Computed values

Task: estimate the a collision-limit estimate on ωB97M(2)//PBE0-D3(BJ) result for the gas-phase reaction SnEt4 → SnEt3 + Et (remark: not checked against measurements).
Answer: log10(k∞,max/s⁻¹) at 200 °C -10.3, log10(k∞,max/s⁻¹) at 300 °C -4.9 and log10(k∞,max/s⁻¹) at 400 °C -1.2

Task: estimate the a collision-limit estimate on PBE0-D3(BJ) result for the gas-phase reaction GaH2(OtBu) → GaH(OtBu) + H (remark: not checked against measurements).
Answer: log10(k∞,max/s⁻¹) at 200 °C -17.9, log10(k∞,max/s⁻¹) at 300 °C -11.9 and log10(k∞,max/s⁻¹) at 400 °C -7.6

Q: What does a collision-limit estimate on PBE0-D3(BJ) give for the gas-phase reaction Ge(OtBu)2 → Ge(OtBu) + OtBu (remark: not checked against measurements)?
A: The log10(k∞,max/s⁻¹) at 200 °C is -20.7, the log10(k∞,max/s⁻¹) at 300 °C is -13.6 and the log10(k∞,max/s⁻¹) at 400 °C is -8.6.

Q: What does a collision-limit estimate on PBE0-D3(BJ) give for the gas-phase reaction Hf(NMe2)3(NEtMe) → Hf(NMe2)2(NEtMe) + NMe2 (remark: not checked against measurements)?
A: The log10(k∞,max/s⁻¹) at 200 °C is -21.4, the log10(k∞,max/s⁻¹) at 300 °C is -14.1 and the log10(k∞,max/s⁻¹) at 400 °C is -9.0.

Q: What does a collision-limit estimate on ωB97M(2)//PBE0-D3(BJ) give for the gas-phase reaction Ga(NMe2)(OH)2 → Ga(OH)2 + NMe2 (remark: not checked against measurements)?
A: The log10(k∞,max/s⁻¹) at 200 °C is -15.2, the log10(k∞,max/s⁻¹) at 300 °C is -9.2 and the log10(k∞,max/s⁻¹) at 400 °C is -5.1.

Task: estimate the a collision-limit estimate on PBE0-D3(BJ) result for the gas-phase reaction AsMe2(NEt2) → AsMe2 + NEt2 (remark: not checked against measurements).
Answer: log10(k∞,max/s⁻¹) at 200 °C -4.5, log10(k∞,max/s⁻¹) at 300 °C -0.3 and log10(k∞,max/s⁻¹) at 400 °C 2.7

Q: What does a collision-limit estimate on ωB97M-V//PBE0-D3(BJ) give for the gas-phase reaction AlMe2Cl(NH3) → AlMe2Cl + NH3 (remark: not checked against measurements)?
A: The log10(k∞,max/s⁻¹) at 200 °C is 5.1, the log10(k∞,max/s⁻¹) at 300 °C is 7.2 and the log10(k∞,max/s⁻¹) at 400 °C is 8.6.

Q: What does a collision-limit estimate on CCSD(T)//PBE0-D3(BJ) give for the gas-phase reaction SbCl → Sb + Cl (remark: not checked against measurements)?
A: The log10(k∞,max/s⁻¹) at 200 °C is -16.9, the log10(k∞,max/s⁻¹) at 300 °C is -11.4 and the log10(k∞,max/s⁻¹) at 400 °C is -7.6.

Q: What does a collision-limit estimate on ωB97M(2)//PBE0-D3(BJ) give for the gas-phase reaction Zr(nPr)(OMe)3 → Zr(OMe)3 + nPr (remark: not checked against measurements)?
A: The log10(k∞,max/s⁻¹) at 200 °C is -10.5, the log10(k∞,max/s⁻¹) at 300 °C is -5.1 and the log10(k∞,max/s⁻¹) at 400 °C is -1.3.

Task: estimate the a collision-limit estimate on ωB97M(2)//PBE0-D3(BJ) result for the gas-phase reaction SiH2(PH3) → SiH2 + PH3 (remark: not checked against measurements).
Answer: log10(k∞,max/s⁻¹) at 200 °C 6.3, log10(k∞,max/s⁻¹) at 300 °C 8.1 and log10(k∞,max/s⁻¹) at 400 °C 9.3

Task: estimate the a collision-limit estimate on CCSD(T)//PBE0-D3(BJ) result for the gas-phase reaction TaF4(NEt2) → TaF4 + NEt2 (remark: not checked against measurements).
Answer: log10(k∞,max/s⁻¹) at 200 °C -21.0, log10(k∞,max/s⁻¹) at 300 °C -13.8 and log10(k∞,max/s⁻¹) at 400 °C -8.8

Task: estimate the a collision-limit estimate on ωB97M(2)//PBE0-D3(BJ) result for the gas-phase reaction GaF3(AsH3) → GaF3 + AsH3 (remark: not checked against measurements).
Answer: log10(k∞,max/s⁻¹) at 200 °C 9.0, log10(k∞,max/s⁻¹) at 300 °C 10.3 and log10(k∞,max/s⁻¹) at 400 °C 11.3

Q: What does a collision-limit estimate on PBE0-D3(BJ) give for the gas-phase reaction Ag(iPr-fmd) → Ag + iPr-fmd (iPr-fmd: N,N'-diisopropylformamidinato) (remark: not checked against measurements)?
A: The log10(k∞,max/s⁻¹) at 200 °C is -3.4, the log10(k∞,max/s⁻¹) at 300 °C is 0.2 and the log10(k∞,max/s⁻¹) at 400 °C is 2.8.

Task: estimate the a collision-limit estimate on r2SCAN-D4//PBE0-D3(BJ) result for the gas-phase reaction TaF5(NH3) → TaF5 + NH3 (remark: not checked against measurements).
Answer: log10(k∞,max/s⁻¹) at 200 °C 3.6, log10(k∞,max/s⁻¹) at 300 °C 6.0 and log10(k∞,max/s⁻¹) at 400 °C 7.6

Task: estimate the a collision-limit estimate on ωB97M-V//PBE0-D3(BJ) result for the gas-phase reaction [Ta(OH)5]2 → 2 Ta(OH)5 (remark: not checked against measurements).
Answer: log10(k∞,max/s⁻¹) at 200 °C 5.2, log10(k∞,max/s⁻¹) at 300 °C 8.0 and log10(k∞,max/s⁻¹) at 400 °C 10.0

Task: estimate the a collision-limit estimate on ωB97M-V//PBE0-D3(BJ) result for the gas-phase reaction TeMePh → TeMe + Ph (remark: not checked against measurements; spin-orbit coupling is treated only roughly).
Answer: log10(k∞,max/s⁻¹) at 200 °C -10.3, log10(k∞,max/s⁻¹) at 300 °C -5.3 and log10(k∞,max/s⁻¹) at 400 °C -1.8

Task: estimate the a collision-limit estimate on ωB97M(2)//PBE0-D3(BJ) result for the gas-phase reaction TeCl(SH) → TeCl + SH (remark: not checked against measurements; spin-orbit coupling is treated only roughly).
Answer: log10(k∞,max/s⁻¹) at 200 °C -7.9, log10(k∞,max/s⁻¹) at 300 °C -3.7 and log10(k∞,max/s⁻¹) at 400 °C -0.7

Q: What does a collision-limit estimate on ωB97M-V//PBE0-D3(BJ) give for the gas-phase reaction AlMe2(dmp) → AlMe2 + dmp (dmp: 3-dimethylaminopropyl) (remark: not checked against measurements)?
A: The log10(k∞,max/s⁻¹) at 200 °C is -27.3, the log10(k∞,max/s⁻¹) at 300 °C is -18.9 and the log10(k∞,max/s⁻¹) at 400 °C is -13.0.

Task: estimate the a collision-limit estimate on ωB97M-V//PBE0-D3(BJ) result for the gas-phase reaction Ge(iPr)4 → Ge(iPr)3 + iPr (remark: not checked against measurements).
Answer: log10(k∞,max/s⁻¹) at 200 °C -11.4, log10(k∞,max/s⁻¹) at 300 °C -5.7 and log10(k∞,max/s⁻¹) at 400 °C -1.7

Q: What does a collision-limit estimate on r2SCAN-D4//PBE0-D3(BJ) give for the gas-phase reaction Hf(vinyl)4 → Hf(vinyl)3 + vinyl (remark: not checked against measurements)?
A: The log10(k∞,max/s⁻¹) at 200 °C is -17.3, the log10(k∞,max/s⁻¹) at 300 °C is -10.9 and the log10(k∞,max/s⁻¹) at 400 °C is -6.4.

Task: estimate the a collision-limit estimate on PBE0-D3(BJ) result for the gas-phase reaction HfCp2H2 → HfCp2H + H (remark: not checked against measurements).
Answer: log10(k∞,max/s⁻¹) at 200 °C -16.0, log10(k∞,max/s⁻¹) at 300 °C -10.3 and log10(k∞,max/s⁻¹) at 400 °C -6.3

Task: estimate the a collision-limit estimate on ωB97M-V//PBE0-D3(BJ) result for the gas-phase reaction MoO2Et2 → MoO2Et + Et (remark: not checked against measurements).
Answer: log10(k∞,max/s⁻¹) at 200 °C -8.8, log10(k∞,max/s⁻¹) at 300 °C -3.9 and log10(k∞,max/s⁻¹) at 400 °C -0.4

Q: What does a collision-limit estimate on ωB97M-V//PBE0-D3(BJ) give for the gas-phase reaction [Cu(OtBu)]2 → 2 Cu(OtBu) (remark: not checked against measurements; unsure, as CCSD(T) disagrees)?
A: The log10(k∞,max/s⁻¹) at 200 °C is -5.0, the log10(k∞,max/s⁻¹) at 300 °C is -0.8 and the log10(k∞,max/s⁻¹) at 400 °C is 2.2.

Q: What does a collision-limit estimate on ωB97M(2)//PBE0-D3(BJ) give for the gas-phase reaction Si(allyl)Cl3 → SiCl3 + allyl (remark: not checked against measurements)?
A: The log10(k∞,max/s⁻¹) at 200 °C is -17.8, the log10(k∞,max/s⁻¹) at 300 °C is -11.3 and the log10(k∞,max/s⁻¹) at 400 °C is -6.8.